Simulation summary

Compound  Space group  Method  Result
ScPO4  Cmcm  r2SCAN  bulk modulus 102 GPa
Cr2CoGe  F-43m, no. 216  r2SCAN  formation enthalpy 0.00 eV per atom
Cs2FeTiS4  Fddd, no. 70  r²SCAN+rVV10  formation enthalpy -1.40 eV per atom
KCrP2O5S2  C2, no. 5  r2SCAN  net spin moment 0.27 μB per atom